{"compound": "AgPbAs", "space_group": "P42/mmc", "method": "r2SCAN meta-GGA", "remark": "doubtful: it includes the strain energy of another functional's geometry", "ΔH_f [eV atom⁻¹]": 0.14}
{"compound": "pre-perovskite PbTiO3", "space_group": "I4/m", "system": "+1.5% biaxial strain in the (001) plane, other dimensions held", "method": "DFT (PBE)", "CBM effective mass [m₀]": 1.08}
{"compound": "ordered Hf0.5Zr0.5SeTe0.75S0.25", "system": "two-dimensional crystal, uniaxial strain ε_xx = -1%, x ∥ shortest lattice vector", "method": "DFT (PBEsol)", "E_strain [meV per atom]": 0.807, "σ_2D (uniaxial, tensile positive) [N/m]": -0.613}
{"compound": "Ta2GaC MAX phase", "space_group": "P63/mmc", "system": "+0.5% uniaxial strain along [0001]", "method": "PET-MAD-S 1.6 (machine-learned potential)", "E_strain [meV per atom]": 0.246, "σ (uniaxial, tension positive) [GPa]": 1.097}
{"compound": "beta-GaAlO3", "system": "-1.5% strain applied along the [010] axis", "method": "MACE-MPA-0+D3(BJ) (machine-learned potential)", "E_strain [meV per atom]": 2.168, "σ (uniaxial, tension positive) [GPa]": -4.495}
{"compound": "Li2MgSi2O6", "space_group": "R-3", "system": "pressure: 9 GPa", "method": "DFT (PBE)", "CBM effective mass [m₀]": 0.51}
{"compound": "ordered W0.5Mo0.5GeSi", "space_group": "Amm2", "method": "PET-OMAD-S (machine-learned potential)", "polycrystalline shear modulus in the Voigt-Reuss-Hill approximation [GPa]": 148.0, "Young's modulus (Voigt–Reuss–Hill average) [GPa]": 353.9, "ν_VRH": 0.196, "longitudinal sound velocity v_l (polycrystalline) [km/s]": 6.431, "polycrystalline shear wave velocity [km/s]": 3.955, "Debye temperature from elastic wave velocities [K]": 538.1}
{"compound": "ordered Cd0.5Hg0.5S", "space_group": "R3m", "system": "+1% strain applied along the [11-20] axis", "method": "Stillinger-Weber (force field)", "cell volume per atom [Å³ per atom]": 25.1}
{"compound": "Ba2TiNbO6", "space_group": "P4/mmm", "method": "DFT (PBE)", "crystal density [g/cm^3]": 6.258, "average nearest-neighbor distance ⟨d_NN⟩ [Å]": 2.194, "unit cell dimension a [Å]": 4.079, "lattice parameter c [Å]": 8.155, "mean bond length between the Ba site and its 12 nearest neighbours [Å]": 2.885}
{"compound": "SrCr2O5", "space_group": "C2/m", "method": "PBE+U", "net spin moment [μB/atom]": 0.50}
{"compound": "Ni", "method": "r2SCAN meta-GGA", "net spin moment [μB/atom]": 0.73, "measured": "saturation moment per atom 0.606 μB (fcc, 0 K)"}
{"compound": "B2 AlPd", "space_group": "Pm-3m", "method": "DFT (PBEsol)", "cell volume per atom [Å³ per atom]": 14.1}